rev-vdW-DF2 predicts that transfer of CH2CHCH from adsorbed Rh(CH2CHCH) to the Rh(111) surface, leaving a Rh adatom (remark: this method puts whole depositions too far uphill) has an energy of reaction with all species adsorbed separately of 0.42 eV.
ωB97M-V/SMD//B3LYP-D4 gives the aqueous cleavage of the Si-O bond of Si(OH)3-OSiH3 (a cluster model of SiO2) by water (helped by acetic acid) (explicit solvation by 3 further H2O, 1 mol dm⁻³ etchant, by an associative mechanism) (remark: this method missed its lab check) an effective activation Gibbs energy at 25 °C (maximum rise above the lowest preceding minimum, reactants included) of 78.3 kJ/mol, a log₁₀(k_TST/s⁻¹) per bond (25 °C, [etchant] = 1 M) of -0.9 and a decimal logarithm of the second-order Eyring rate coefficient per bond in dm³ mol⁻¹ s⁻¹ at 25 °C and infinite dilution of -0.9.
B2GP-PLYP-D3(BJ)//ωB97X-D3(BJ) gives the gas-phase dissociative electron attachment e⁻ + Bi(NMe2) → Bi + NMe2⁻ (remark: not checked against measurements; a ground state's spin is unsure) a thermodynamic threshold energy at 0 K of 1.15 eV.
r²SCAN-D4//ωB97X-D3(BJ) predicts that the gas-phase dissociative ionization e⁻ + SiMe → Si⁺ + CH3 + 2 e⁻ (remark: not checked against measurements) has a thermodynamic threshold energy at 0 K of 11.12 eV.